Computed values

formula, symmetry, case, functional, "nearest-neighbour F–Si distance, charge state +1 [Å]", "nearest-neighbour F–Si distance, charge state -1 [Å]"
zinc-blende GeSi, "F-43m, no. 216", interstitial F atom (Fᵢ), DD-RSH-CAM, 1.68, 1.75